Q: What does r²SCAN+rVV10 give for monoclinic BaBeB$_{2}$O$_{5}$ (C2)?
A: The formation energy is -2.94 eV per atom.

Q: What does DFT (PBEsol) give for orthorhombic SrCaInN (Cmcm) (wavelength: 1064, thickness: 10)?
A: The least plasma energy over polarisations is 0.64 eV, the ratio of the second-greatest to the greatest of the three principal plasma energies is 0.79, the reflectance at 1064 nm is 51 %, the plasmonic quality −ε1/ε2 at 1064 nm is 0.00, the lightness L* is 72 and the redness a* is -4.